First-principles data

crystal & space group & system & method & remark & result \\
\hline
HfCo4Ge6(001) slab & I-42m & thickness t = 12.8 Å & HSE03 & - & density of states within about 0.2 eV of the Fermi energy 0.323 states/eV per atom \\
V10Mn(100) slab & C2/m & thickness t = 20.6 Å & r2SCAN+rVV10 & - & surface energy σ 3.30 J/m^2 \\
BaPt2Al2(100) slab & P4/nmm & thickness t = 4.4 Å & PBEsol & - & surface energy σ 0.92 J/m^2 \\
Zr5Fe4Rh & P4/mmm & - & r²SCAN & - & net magnetization 0.19 μB/atom \\
Au8Al3 & R-3c & Si substituting for Al (site 3 of 3), 1 in 12 & r2SCAN+SOC & - & density of states within about 0.4 eV of the Fermi energy 0.199 states/eV per atom \\
Na4TlI5 & Immm & (001) surface, 11.5 Å film & HSE06 & - & nearest-neighbor distance averaged over all atoms 3.150 Å; separation of the film's two opposite outermost atomic planes 9.438 Å; min. internuclear distance 3.037 Å \\
Sr2Ag4ZnSn3 & P-4m2 & neutral Ag vacancy (site 2 of 3), periodic cell with 30 atoms & PBEsol & - & density of states within about 0.4 eV of the Fermi energy 0.474 states/eV per atom \\
K2PbSeTe & P21/m & - & DD-r2SCANH & - & calculated Eg 2.12 eV \\
AlGaBi2O8 & Immm & - & r²SCAN & - & ΔEf -1.63 eV/atom \\
Li2ScMnSe4 & P2/m & S-for-Se substitution (next to 3 Li, 2 Mn and 1 Sc), 1 in every 16 substituted & r²SCAN & doubtful: it includes the strain energy of another functional's geometry & ΔE_sub -0.26 eV \\
YPd2Si2 & - & film, in (100) orientation,, thickness ≈ 8 Å, Pt substituted for the outermost Pd & PBEsol & - & work function 4.36 eV \\
TaPt(110) slab & P4/nmm & thickness t = 14.2 Å & r2SCAN+D3(BJ) & doubtful & density of states within about 0.2 eV of the Fermi energy 0.602 states/eV per atom \\
Mg3HfTiMnN6 & C2 & - & r²SCAN & - & longitudinal sound velocity vl (polycrystalline) 8.313 km/s; S-wave velocity of the polycrystalline material 5.090 km/s; Debye temperature (elastic) 775.9 K \\
Mg4YCu2 & R-3m & - & PBEsol & without LO-TO splitting & top zone-centre optical mode 300 cm-1 \\
Fe2Nb2O7 & C2/m & (010) surface, 12.1 Å film & r²SCAN & - & IP 4.70 eV \\
TiV5W2 & I4/mmm & Sc substituting for Ti, 1 in 4 & HSE06 & - & density of states within about 0.4 eV of the Fermi energy 1.034 states/eV per atom \\